Calculated properties

According to HSE03, chlorine at the selenium position (Cl_Se) in WVS3Se (space group P3m1) (11.1% Cl doping) has a net spin moment of the cell of 7.949 μB and a largest spin moment on one atom of 1.021 μB.
According to MS2, a neutral Mg vacancy (site 2 of 2) in Mg2CdHgTe4 (space group Pm) (32-atom cell) (remark: doubtful: the moment doesn't fit the electron count, so bands are partly filled on this k-mesh) has a net spin moment of the cell of 1.234 μB and a largest spin moment on one atom of 0.114 μB.